First-principles data

When Sn$_2$Nb (Fddd) (uniaxial strain ∥ [010]: +1%) is calculated with WC, the density of states within about 0.4 eV of the Fermi energy is 0.516 states/eV per atom.

When Bi$_2$Te$_3$ (bismuth(III) telluride) (R$\bar{3}$m) (ε$_{biax}$ = -2.25% in the (0001) plane, all other strains zero) is calculated with PBE+D3(BJ) (remark: doubtful: the gap is so narrow that the bands may be inverted), the hole eff. mass (directional harmonic avg.) is 0.039 mₑ. Experiment gives unstrained Bi2Te3 (R-3m) a hole mass of 0.21 m_e (300 K).

We ran PBEsol on a sheet of TaSe$_2$ (tantalum(IV) selenide) (uniaxially strained in-plane by +2%, normal to a shortest lattice vector) and found that its lowest zone-center optical phonon frequency (negative if imaginary) is 133.3 cm⁻¹.

When InCu$_2$ScO$_4$ (C2/m) (biaxial ε$_∥$ = -1%, (001) plane) is calculated with PBE, the theoretical E$_g$^dir is 1.300 eV.